Computed values

At the HSE06 level, Al substituting for Zn in chalcopyrite ZnGeSb2 (I-42d) (1 in 8) shows a theoretical widest gap near the Fermi level of 0.386 eV and a theoretical gap between filled and empty levels of 0.000 eV.

According to HSE06, triclinic La3Y6In9Bi2Te16 (P1) (well-separated dopants) (remark: doubtful: it includes the strain energy of another functional's geometry) has an interaction energy of the pair (negative for attraction) of 0.057 eV.

According to rev-vdW-DF2, a neutral Al vacancy (next to 10 Al and 2 Cr) in CrAl7 (Fm-3m) (32-atom cell) has a density of states within about 0.4 eV of the Fermi level of 0.499 states/eV per atom, a spin polarisation near the Fermi level of 6.09 % and a largest spin moment on one atom of 2.811 μB.

According to MACE-MPA-0 (machine-learned potential), hexagonal intermetallic U3PdPt2In3 (P-6) has a shear modulus (Hill average) of 31.67 GPa, a Young's modulus (Hill average) of 86.30 GPa, a highest zone-centre vibration of the computed cell of 170.5 cm⁻¹, an energy of mixing from UPdIn and UPtIn in the P-62m structure of 11.41 meV/atom, a Poisson's ratio (Hill average) of 0.362 and a longitudinal speed of sound in a polycrystal of 3.347 km/s.

At the r2SCAN+D3(BJ) level, Zr substituting for Hf (next to 6 Se) in Hf2SSe3 (P3m1) (1 in 8) shows a lattice constant a of 3.722 Å, a lattice constant c of 12.22 Å, a mean distance from the doped site to its 6 nearest neighbours of 2.678 Å and a change in volume per atom of 0.255 %.

According to LDA, a free-standing 2D crystal of trigonal MgMn2O8 (magnesium manganese oxide) (P-3m1) (2-layer) has an ionization energy of 8.66 eV.

At the r²SCAN level, rhombohedral NbSb13Te21 (R3) shows a theoretical gap between filled and empty levels of 0.000 eV.

At the r²SCAN level, a neutral Ga-on-Sc antisite (Ga_Sc) (next to 2 Ga, 1 Se and 3 Te) in monoclinic Sc4GaTe2Se (P2/m) (relative to the pure elements, supercell of 32 atoms) shows a formation energy of 2.30 eV.

According to EV93, a (100)-oriented monoclinic intermetallic MgNi6In5 surface (C2/m) (19.6 Å slab) has a theoretical band gap of 0.00 eV.

According to HSE06, a slab cut parallel to the (100) plane of La3GeN (≈10-Å-thick layer, indices in the ordered crystal's lattice basis) has a work function of 2.01 eV.

At the HSE12s level, TaNbMo4P6 (P-6m2) shows a density of states within about 0.4 eV of the Fermi level of 0.368 states/eV per atom.

According to BEEF-vdW, a (100)-oriented tetragonal intermetallic SrZn2InGa surface (I4mm) (4.4 Å slab) has a density of states within about 0.2 eV of the Fermi level of 0.672 states/eV per atom.

At the PBEsol level, Ga substituting for Sn (next to 4 Ge) in Si3Ge2Sn (Cm) (1 in 6) (remark: doubtful) shows a substitution energy of -0.30 eV.

According to MS-B86bl, a neutral vacancy on the Ga sublattice (V_Ga) (site 1 of 7) in orthorhombic intermetallic Mg3Ga13 (Amm2) (32 atoms per supercell) has a density of states within about 0.4 eV of the Fermi level of 0.381 states/eV per atom.

According to r²SCAN, a neutral Mg-on-Al antisite in MgAu8Al2 (P-1) (33-atom cell) has a mean outward shift of the defect site's first shell of neighbours of 0.065 Å and a largest shift of a host atom of 0.234 Å.

At the AM05 level, antiperovskite La3InO (Pm-3m) shows a density of states within about 0.4 eV of the Fermi level of 0.720 states/eV per atom.